Computed values

| Formula | Space group | System | Method | Remark | Result |
|---|---|---|---|---|---|
| Sr2Au | Pnnm | neutral Sr interstitial, 24-atom cell | vdW-DF2 | - | density of states N(E) averaged over approximately EF ± 0.4 eV 0.619 states/eV per atom |
| Ta4Nb2VC7 | R3m, #160 | - | r2SCAN+SOC | doubtful: it includes the strain energy of another functional's geometry | formation energy -0.68 eV per atom |
| ErAgTe2 | P-42_1m, #113 | - | PBEsol | - | formation energy -0.86 eV per atom |
| ordered Cd0.75Zn0.25O | Cmmm, #65 | neutral zinc-on-cadmium antisite defect (site 1 of 2), 32-atom supercell, referenced to the pure elements | MACE-MPA-0 (machine-learned potential) | - | defect formation energy -0.44 eV |
| HfMoCr4 | F-43m | Ta substituting for Hf, 1 in 4 | r²SCAN | - | a-axis lattice constant 6.889 angstrom; average of the 16 shortest interatomic distances from the doping site 2.877 angstrom; relative change in mean atomic volume -0.840 % |
| BaMgBiF | P4/nmm, #129 | - | HSE06 | - | electron effective mass m* 0.32 m_0 |
| monoclinic HfO2 | P2_1/c, #14 | (100) face, 10.0 Å slab | HSE06 | - | ionization potential 8.26 eV |
| Pd8Ga2Ge | Immm | (001) surface, 11.4 Å film | PBEsol | - | work function Φ 4.87 eV |
| ZrTi2GeO8 | Cmm2 | neutral Ti vacancy (site 1 of 2), 48-atom cell, from the pure elements | SevenNet-0+D3(BJ) (machine-learned potential) | - | defect formation energy 14.28 eV |
| LuAgTe2 | P-42_1m, #113 | (100) face, 3.4 Å slab | HSE06 | - | conduction band minimum below the vacuum level 3.93 eV |
| LaYRh2Ge4 | C2/m, #12 | substitutional lead on the germanium site (site 2 of 3), on 1 of 16 sublattice sites | r²SCAN | doubtful: a label or description may not fit the structure that was computed | a-axis lattice constant 16.79 angstrom |
| Ta3Sn | Pm-3n | Co substituting for Sn, 25% Co | optB88-vdW | - | density of states N(E) averaged over approximately EF ± 0.4 eV 1.215 states/eV per atom |
| Ti3AlC | Pm-3m | Zn substituting for Ti, 1 in 24 | r2SCAN+SOC | - | ΔE_sub 1.75 eV |
| TiHf2NbC4 | P2/m, #10 | neutral interstitial hydrogen, 32 atoms/cell | HSE06 | - | density of states N(E) averaged over approximately EF ± 0.4 eV 0.199 states/eV per atom |
| ordered In1.5Ga0.5NAs | Cm, #8 | - | PET-OMAD-S+D3(BJ) (machine-learned potential) | - | bulk modulus K 92 GPa |
| Hf2ZrSn2Se10 | P-3m1, #164 | neutral selenium-on-tin antisite defect, 45 atoms/cell | r2SCAN+D3(BJ) | - | mean radial displacement of the defect's first coordination shell (positive outward) -0.032 angstrom; maximum displacement of a host atom from its unrelaxed position 0.035 angstrom |
| BiGaSe3 | P2_1/m, #11 | (010) face, 11.7 Å slab | PBEsol | doubtful: the cells may differ in a second way, such as a distortion that only some of them made, so their differences needn't come from the stated change | surface formation energy 0.26 J/m^2 |
| RhPt2Zn | Cmmm | neutral Zn vacancy, 32-atom cell | HSE06 | - | density of states N(E) averaged over approximately EF ± 0.4 eV 0.589 states/eV per atom |
| PdNi6 | R-3m, #166 | - | PBEsol | - | V/N 11.1 Å³/atom |
| Ir3Zn | Imm2, #44 | (100) face, 4.1 Å slab | PBEsol | - | surface formation energy 2.92 J/m^2 |
| Sr2GeO4 | P2_1/m, #11 | neutral interstitial fluorine, 28 atoms/cell | AK13 | - | total spin magnetic moment of the cell 1 μ_B; largest local magnetic moment (spin contribution) 0.479 μ_B |
| Nb4RhPt3 | P4/mmm, #123 | - | PBEsol | - | bulk modulus K 253 GPa |
| Ba4CoTaO8 | Cmmm | Cs substituting for Ba (site 2 of 2), 1 in 12 | PBEsol | - | calculated gap between the highest occupied and lowest unoccupied levels 0.016 eV |
| MnNi14Sn | P4/mmm, #123 | - | PBEsol | - | density of states N(E) averaged over approximately EF ± 0.4 eV 1.372 states/eV per atom; spin polarization around the Fermi energy -39.91 %; largest local magnetic moment (spin contribution) 3.186 μ_B |
| CaBe2P2 | P-3m1, #164 | (10-11) face, 8.7 Å slab | HSE06 | - | surface formation energy 0.50 J/m^2 |
| BaRh3Ge2 | Imma, #74 | neutral rhodium monovacancy (site 1 of 2), 36 atoms/cell | PBEsol | - | density of states N(E) averaged over approximately EF ± 0.4 eV 0.392 states/eV per atom |
| Cs2PdH6 | Fm-3m, #225 | - | r²SCAN | - | G_Hill 5.37 GPa; Hill Young's modulus EH 14.18 GPa; C11 20.16 GPa; C12 9.74 GPa; C44 5.47 GPa; Voigt-Reuss-Hill Poisson ratio ν_VRH 0.321 |
| Nb3GaC2 | P6_3/mmc, #194 | substitutional lead on the gallium site, on 1 of 8 sublattice sites | r²SCAN | - | density of states N(E) averaged over approximately EF ± 0.4 eV 0.311 states/eV per atom |
| HfSnGe2O8 | C2/m, #12 | substitutional nitrogen on the oxygen site (next to 1 Ge, 1 Hf and 1 Sn), on 1 of 24 sublattice sites | HSE06 | - | calculated largest spacing between adjacent energy levels near the Fermi level 2.992 eV; calculated gap between the highest occupied and lowest unoccupied levels 2.992 eV; total spin magnetic moment of the cell 1 μ_B; largest local magnetic moment (spin contribution) 0.691 μ_B |
| ordered Sn0.25Ge0.75Se0.125Te0.875 | P1, #1 | substitutional arsenic on the tellurium site (site 3 of 7), on 1 of 14 sublattice sites | HSE06 | - | calculated largest spacing between adjacent energy levels near the Fermi level 0.424 eV; calculated gap between the highest occupied and lowest unoccupied levels 0.000 eV |
| K3CuC4N4 | R3c, #161 | neutral interstitial lithium, 24 atoms/cell | HSE06 | - | calculated largest spacing between adjacent energy levels near the Fermi level 3.608 eV; calculated gap between the highest occupied and lowest unoccupied levels 0.805 eV; total spin magnetic moment of the cell 1 μ_B; largest local magnetic moment (spin contribution) 0.047 μ_B |
| La2Pd4AgSi3 | P-4m2 | Li substituting for Pd (site 2 of 3), 1 in 16 | r²SCAN | - | ΔE_sub 1.07 eV |